First-principles data

When tetragonal barium vanadium oxide Ba3V2O7 (I4/mmm, No. 139) (face: (0 0 1)) is calculated with the study of a magnetic slab (r2SCAN), the rise of the most magnetic element's moment at the face is -0.02 μB.